Compound & Case & Method & Remark & Result \\
\hline
CH3CH2O on Ir(111) with 2.5 Me-amd nm⁻² preadsorbed & 1.61 nm² cell, Me-amd: N,N'-dimethylacetamidinate & r2SCAN+rVV10//rev-vdW-DF2 & the same calculation in rev-vdW-DF2 missed its lab check on clean surfaces & formation energy E_f with respect to gaseous CH4, H2O and H2 1.61 eV \\
(-111)-oriented monoclinic HfO2 after surface hydroxylation (2.3 × 10¹⁴ terminal and 2.3 × 10¹⁴ bridging OH groups/cm²) & surface Hf atom (bonded to 6 O, and to N of the adsorbate; 1.5 Å below the adsorbate-free surface's top heavy atom) beside intact adsorbed HNEt2, at a coverage of 0.76/nm² & r2SCAN+rVV10 & - & d_min(Hf–O) 2.07 Å; maximum Hf–O bond length 2.22 Å; substrate–adsorbate bond distance d(Hf–N) 2.44 Å \\